Calculated properties

With LDA, we obtain for Mg3SSe2 (Immm) (+1% biaxial strain in the (001) plane) an energy difference ΔE with respect to the unstrained lattice of 1.795 meV per atom and an average in-plane stress (σxx + σyy)/2 (tensile > 0) of 1.477 GPa.